Simulation summary

formula & system & theory & remark & segregation energy from the ninth atomic layer to the third atomic layer (negative if favourable) [eV] & segregation energy from the ninth atomic layer to the fifth atomic layer (negative if favourable) [eV] & segregation energy from the ninth atomic layer to the seventh atomic layer (negative if favourable) [eV] \\
\hline
clean GaAs(001) with the c(4×4)β reconstruction & neutral Sn atom on Ga's site, 1.28 nm² cell & RPBE//r2SCAN+rVV10 & r2SCAN+rVV10 missed its lab check & -0.57 & -0.25 & -0.08 \\